First-principles data

| crystal | space group | system | functional | remark | result |
|---|---|---|---|---|---|
| clean monoclinic HfO₂(-111) slab | - | surface Hf atom (bonded to 6 O, and to N of the adsorbate; 1.4 Å below the adsorbate-free surface's top heavy atom) beside intact adsorbed trisilylamine, surface coverage 0.76 nm⁻² | r2SCAN ΔSCF on r2SCAN+rVV10 geometries | its lab check passed, but had no case like this; its calibration, in a metal, may not carry over; at best metastable, as a reacted form is lower; less sure for a transition metal in a compound | Hf 4f7/2 core-level binding energy (CLBE, from the surface's pre-adsorption vacuum level, aligned to one measured peak) 21.58 eV |
| amorphous Ga-Zn mixed oxide with a molar Ga-to-Zn ratio of 1:5 | - | O atom (bonded to 1 Ga and 3 Zn; 2.89 Å from the defect) at interstitial H (charge -1; as H on metal; nearest metals Zn at 1.7 Å, Zn at 2.0 Å, Zn at 2.4 Å, Zn at 2.5 Å and Zn at 2.9 Å) | HSE06 on r2SCAN geometries | such values missed their lab check; a learned potential made the glass; usually not the lowest form at this charge | electric quadrupole coupling constant C_Q of the O-17 nucleus 3.32 MHz |
| In–As bond cleavage in In(OH)₂(H₂O)-AsH₂ (a cluster model of InAs) by HF in aqueous solution | - | no further explicit solvent waters, etchant at 1 M, metal binds the new group first | LC-ωPBE-D3(BJ)/SMD//B3LYP-D4 | this method missed its lab check; includes the metal's uptake of water; the metal may hold too few waters | relative Gibbs energy of the pre-reactive complex (25 °C, separated reactants as zero) -28.5 kJ mol⁻¹; Gibbs energy of the first transition state relative to the separated reactants, 2 H transfers, 25 °C 48.0 kJ mol⁻¹; Gibbs energy of the first intermediate relative to the separated reactants, with the bond whole and no new group other than water on the metal, 25 °C 5.0 kJ mol⁻¹; free energy of the second transition state (In–F bond formation and hydrogen transfer) with respect to the isolated reactants at 25 °C 31.0 kJ mol⁻¹; free energy of intermediate 2, with the bond unbroken and a new non-aqua ligand on the metal centre, relative to the isolated reactants at 25 °C -7.7 kJ mol⁻¹; G_rel of the product complex (25 °C, reference: infinitely separated reactants) 12.4 kJ mol⁻¹ |
| monoclinic zirconium(IV) oxide | P2₁/c | substitutional strontium on the zirconium site (SrZr), M_tot = 1 μ_B at q = +1, M_tot = 0 μ_B at q = 0 | HSE06 + one-dimensional multiphonon theory | the same atoms are lower as another defect; the host also self-traps holes; from an extrapolated curve; near or past the s-wave limit, so it only shows fast capture; such values missed their lab check badly, and real capture can be far faster | hole capture cross section by direct multiphonon emission at 300 K for the defect in charge state 0 7.4e-15 cm²; hole capture cross section by direct multiphonon emission at 150 K for the defect in charge state 0 8.1e-15 cm²; hole capture cross section by direct multiphonon emission at 450 K for the defect in charge state 0 7e-15 cm²; direct multiphonon hole capture coefficient at 300 K for the defect in charge state 0 4.8e-08 cm³/s; activation energy of the hole capture cross section near 300 K for charge state 0 0.00 eV |
| In-Ga-Zn oxide (amorphous, 4:1:1 metal atomic ratio) | - | Ga atom (bonded to 4 O at 1.82 to 1.87 Å) (the 3rd highest in coupling of 3 such), pristine, quenched model 5 | HSE06 on r2SCAN geometries | such values missed their lab check; a learned potential made the glass | ⁷¹Ga C_Q -15.6 MHz |
| 4H-carborundum | - | complex of substitutional scandium on the silicon site and substitutional vanadium on the silicon site, Si_k–Si_k site pair, M(q = -1) = 1 μ_B, M(q = -2) = 2 μ_B | hybrid DFT (HSE06) | the pair isn't bound at some charges; such values missed their lab check | emission FWHM at 0 K for hole capture in charge state -2 0.43 eV |
| zinc-blende gallium monophosphide | - | gallium on the phosphorus site (GaP), charge 0, spin 1, about C3v symmetry, nucleus: P with 4 Ga at 2.33 to 2.36 Å, 4.0 Å from the atom with the most spin, mean of 3 alike | PBEsol on HSE06 geometries | the ground state is unsure | Voronoi atomic spin population ρ 0.024 electrons |
| sixfold-coordinated site on GaF₃(01-12) | - | reaction Ga* + F* + Ga(NMe2)3(g) → Ga(NMe2)* + GaF(NMe2)2(g) at a top Ga atom (originally bonded to 6 F), A = 2.01 nm² per surface cell | rev-vdW-DF2//r2SCAN+rVV10 | not checked against measurements; a state may be metastable | energy of reaction for ligand uptake -0.54 eV |
| NH₃* → NH₂* + H* on Ru(0001) already carrying 2.9 × 10¹⁴ PF₃/cm² | - | lateral cell area: 1.02 nm² | optB88-vdW//rev-vdW-DF2 | the same calculation in rev-vdW-DF2 missed its lab check on clean surfaces' barriers; any barrier to entering the layer is left out | apparent activation energy relative to the gas-phase reactant -0.05 eV |
| adsorbed SiH₃SiH₂ on Mo(321) with preadsorbed N(CH₃)₂ at 3.6 per nm² | - | lateral cell area: 1.11 nm² | rev-vdW-DF2 | an adsorbed state may be short-lived | net charge of the adsorbed species by Bader analysis -0.61 e; work-function difference between the surface with and without the adsorbate 0.26 eV; top harmonic vibrational frequency of the adsorbed species 2126 1/cm |
| luzonite-type AlAs₄Ga₃ | - | interstitial ruthenium atom (Ruᵢ), ordered structure, atoms exchanged with the bulk elements | hybrid DFT (HSE06) | a lower state may be missing; a hybrid suits this metal reservoir poorly; not checked against measurements | ΔH_f (E_F = E_VBM + E_g/2) 2.27 eV; equilibrium charge state for a mid-gap Fermi level 0.00 e; charge-state +2 formation energy (E_F at the VB maximum) 1.24 eV; charge-state +1 formation energy (E_F at the VB maximum) 1.57 eV; charge-state 0 formation energy (E_F at the VB maximum) 2.27 eV |
| Ga_As near the Al₂O₃/As-terminated GaAs(001) interface | - | 1.5 Å into the GaAs from interface 2, the lower As-terminated (001) face of GaAs against Al2O3, at a site bonded to 1 Al + 1 As + 2 Ga | hybrid DFT (HSE06) | one site in one model; this method missed its lab check | E(-1/-2) − E_V, with E_V of GaAs 0.87 eV; E_C − E_t (-1/-2, GaAs) 0.38 eV; (-1/-2) charge transition level above the VBM of amorphous Al₂O₃ 4.51 eV; E_C − E_t (-1/-2, a-Al₂O₃) 0.92 eV |
| β-Si3N4(0001) with 6.0 NH2 and 6.0 NH per nm² | - | band of the N-H stretch of weakly hydrogen-bonded NH bonded to Ru and Si (one mode per cell) at the reacting site after the step N-H* + Ru(EtCp)(dmpd) → N-Ru(EtCp)* + Hdmpd (dmpd = 2,4-dimethylpentadienyl), 1.5 nm² cell | rev-vdW-DF2 | the product may have lower forms | ⟨d⟩ of the stretching bonds 1.022 Å |
| reaction in which H₂O₂ in water oxidizes the silicon–germanium bond of the SiGe model cluster SiH₂(GeH₃)-GeH₃ | - | 6 additional explicit water molecules, 1 M etchant, single-step oxidation, alternative to the lowest pathway found | PBE0-D3(BJ)/SMD//B3LYP-D4 | this method missed its lab check; a structure keeps a stray imaginary mode; ωB97M-V's barriers for Ge and SiGe are far above those from measured etch rates | activation free energy at 25 °C (largest rise from the reactants or any earlier minimum) 117.2 kJ mol⁻¹ |
| amorphous In-Ga-Zn oxide (In:Ga:Zn = 2:3:1) | - | In atom (bonded to 6 O; 3.49 Å from the defect) at an O vacancy holding two H (charge 0; as two H on metals; the missing O was bonded to 1 In, 2 Ga and 1 Zn; nearest metals Ga at 2.0 Å, Ga at 2.2 Å, In at 2.3 Å, Zn at 2.8 Å and Ga at 3.4 Å) | HSE06 on r2SCAN geometries | such values missed their lab check, which had only other elements; a learned potential made the glass | ¹¹⁵In nuclear quadrupole coupling constant (C_Q) -266 MHz |
| gaseous GeH(NMe2) | - | name: (dimethylamido)hydridogermanium | binary-encounter-Bethe (BEB) theory on Hartree-Fock orbitals with an ωB97M-V threshold | this method missed its lab check | total electron-impact ionization cross section at the peak 11.8 Å² |